Calculated properties

antiparallel bilayer of Bi2Se3 sliding from AbCaB CbAcB to AbCaB AcBaC stacking, site letters run upward through the stack, cations lowercase and anions uppercase by r2SCAN+rVV10 => in-plane lattice constant held at the single-layer value 4.127 angstrom